Compound  Symmetry  Case  Method  Result
ScBiSb2Se6  Cm  freestanding sheet, 1L  HISS  calculated smallest valence-to-conduction band gap at the same k-point 2.046 eV; hole effective mass m_h* harmonically averaged over directions 0.808 m₀
Y4Ni3PdAs4  Pmm2  -  PBEsol+DMFT  maximum dynamically screened moment of a d shell in the paramagnetic state 0.025 μB; largest instantaneous d-shell magnetic moment 0.966 μB; effective mass enhancement 1.061